Computed values

Mg2AgInS4 in I-42m, Ga substituting for Mg, 1 in 10; r2SCAN+rVV10 (remark: doubtful: the moment doesn't fit the electron count, so bands are partly filled on this k-mesh); total magnetic moment per cell 0.750 Bohr magnetons; highest spin magnetic moment among all atomic sites 0.163 Bohr magnetons
half-Heusler GePtTi, lutetium on the platinum site (LuPt), 25% Lu substitution; r2SCAN+rVV10 (remark: doubtful: the cell's symmetry or starting geometry may have kept it from a lower structure); total magnetic moment per cell 1 Bohr magnetons; highest spin magnetic moment among all atomic sites 0.197 Bohr magnetons
Cd₆STe₅ in C222, neutral cadmium monovacancy (VCd) (next to 4 Te), 24-site supercell; mBEEF (remark: doubtful: the moment doesn't fit the electron count, so bands are partly filled on this k-mesh); total magnetic moment per cell 1.222 Bohr magnetons; highest spin magnetic moment among all atomic sites 0.156 Bohr magnetons
orthorhombic MgSiN2 in Pna21, Sb substituting for Mg, 1 in 8; v2-sregTM; total magnetic moment per cell 1.002 Bohr magnetons; highest spin magnetic moment among all atomic sites 0.293 Bohr magnetons
AlIn₆P₇ in R3m, lead on the indium site (PbIn) (site 2 of 6), 1 out of 18; vdW-DF (remark: doubtful); total magnetic moment per cell 0.198 Bohr magnetons; highest spin magnetic moment among all atomic sites 0.037 Bohr magnetons
CrCsTe₂ in R3̄m, neutral tellurium antisite on the chromium site (TeCr), 28-site supercell; r2SCAN+rVV10; total magnetic moment per cell 19 Bohr magnetons; highest spin magnetic moment among all atomic sites 3.425 Bohr magnetons
LaGe2NbO8 in I-4, Sr substituting for La, 1 in 4; DFT (r2SCAN) (remark: doubtful: the moment doesn't fit the electron count, so bands are partly filled on this k-mesh); total magnetic moment per cell 0.543 Bohr magnetons; highest spin magnetic moment among all atomic sites 0.034 Bohr magnetons
ordered Cd₀.₃₇₅Zn₀.₆₂₅Se₀.₅Te₀.₅ in Cm, gold on the cadmium site (AuCd) (site 1 of 3), 1 out of 9; DFT-PBEsol (remark: doubtful); total magnetic moment per cell 0.461 Bohr magnetons; highest spin magnetic moment among all atomic sites 0.062 Bohr magnetons